{"formula": "MgHfN2", "sg": "I41/amd", "xc": "a calculation of effective masses (r2SCAN on HSE06's structure, without spin-orbit coupling)", "electron mass in the lightest direction [mₑ]": 0.20, "electron mass in the heaviest direction [mₑ]": 1.38, "density-of-states mass of the electrons [mₑ]": 0.38, "electrons' distance to the next band at their edge [eV]": 2.43, "electrons' least distance to the next band, among the states near their edge [eV]": 2.07, "distance from the electrons' edge to the other spin's [eV]": 0.00}
{"formula": "Mg8Ge8As12P3N", "sg": "C2, #5", "xc": "r²SCAN", "electron mass in the lightest direction [mₑ]": 0.18, "electron mass in the heaviest direction [mₑ]": 0.27, "electrons' distance to the next band at their edge [eV]": 0.46, "electrons' least distance to the next band, among the states near their edge [eV]": 0.38, "distance from the electrons' edge to the other spin's [eV]": 0.00, "hole mass in the lightest direction [mₑ]": 0.37}
{"formula": "monoclinic Ga2S3", "xc": "r²SCAN", "electron mass in the lightest direction [mₑ]": 0.23, "electron mass in the heaviest direction [mₑ]": 0.36, "electrons' distance to the next band at their edge [eV]": 0.51, "electrons' least distance to the next band, among the states near their edge [eV]": 0.44, "distance from the electrons' edge to the other spin's [eV]": 0.00, "hole mass in the lightest direction [mₑ]": 0.62}
{"formula": "Ba2Bi2O5", "sg": "P21/c", "xc": "r²SCAN", "electron mass in the lightest direction [mₑ]": 0.45, "electron mass in the heaviest direction [mₑ]": 0.77, "electrons' distance to the next band at their edge [eV]": 1.11, "electrons' least distance to the next band, among the states near their edge [eV]": 0.95, "distance from the electrons' edge to the other spin's [eV]": 0.00, "hole mass in the lightest direction [mₑ]": 1.45}
{"formula": "wurtzite GaP", "xc": "r²SCAN", "electron mass in the lightest direction [mₑ]": 0.27, "electron mass in the heaviest direction [mₑ]": 0.39, "electrons' distance to the next band at their edge [eV]": 0.64, "electrons' least distance to the next band, among the states near their edge [eV]": 0.27, "distance from the electrons' edge to the other spin's [eV]": 0.00, "hole mass in the lightest direction [mₑ]": 0.53, "experimental value": "GaP (F-43m): electron mass 0.25 m_e (n-type, cyclotron mass, B along [100], pulsed-field cyclotron resonance); GaP (cubic, F-43m): hole mass 0.6 m_e"}
{"formula": "B3 BeTe", "xc": "r²SCAN", "electron mass in the lightest direction [mₑ]": 0.38, "electron mass in the heaviest direction [mₑ]": 0.38, "electrons' distance to the next band at their edge [eV]": 0.63, "electrons' least distance to the next band, among the states near their edge [eV]": 0.63, "distance from the electrons' edge to the other spin's [eV]": 0.00, "hole mass in the lightest direction [mₑ]": 0.41}
{"formula": "NdFeO3", "sg": "Pnma", "xc": "r2SCAN+U", "electron mass in the lightest direction [mₑ]": 2.84, "electron mass in the heaviest direction [mₑ]": 8.93, "electrons' distance to the next band at their edge [eV]": 0.11, "electrons' least distance to the next band, among the states near their edge [eV]": 0.02, "distance from the electrons' edge to the other spin's [eV]": 0.00, "hole mass in the lightest direction [mₑ]": 1.31}
{"formula": "Ni5ZrO4(BO3)2", "sg": "Pnma, #62", "xc": "r2SCAN+U", "electron mass in the lightest direction [mₑ]": 2.94, "electrons' distance to the next band at their edge [eV]": 0.14, "electrons' least distance to the next band, among the states near their edge [eV]": 0.00, "distance from the electrons' edge to the other spin's [eV]": 0.00, "hole mass in the lightest direction [mₑ]": 2.39, "hole mass in the heaviest direction [mₑ]": 36.98}
{"formula": "Al4GeC4", "sg": "P63mc, #186", "xc": "r²SCAN", "electron mass in the lightest direction [mₑ]": 0.28, "electron mass in the heaviest direction [mₑ]": 0.40, "electrons' distance to the next band at their edge [eV]": 0.32, "electrons' least distance to the next band, among the states near their edge [eV]": 0.18, "distance from the electrons' edge to the other spin's [eV]": 0.00, "hole mass in the lightest direction [mₑ]": 1.41}
{"formula": "Sr16Ge16O47S", "sg": "I4/mmm, #139", "xc": "r²SCAN", "electron mass in the lightest direction [mₑ]": 0.17, "electron mass in the heaviest direction [mₑ]": 0.19, "electrons' distance to the next band at their edge [eV]": 3.42, "electrons' least distance to the next band, among the states near their edge [eV]": 3.20, "distance from the electrons' edge to the other spin's [eV]": 0.00, "hole mass in the lightest direction [mₑ]": 1.08}
{"formula": "AgZn2InTe4", "sg": "I-42m, #121", "xc": "r2SCAN+rVV10", "electron mass in the lightest direction [mₑ]": 0.10, "electron mass in the heaviest direction [mₑ]": 0.11, "electrons' distance to the next band at their edge [eV]": 1.29, "electrons' least distance to the next band, among the states near their edge [eV]": 1.19, "distance from the electrons' edge to the other spin's [eV]": 0.00, "hole mass in the lightest direction [mₑ]": 0.46}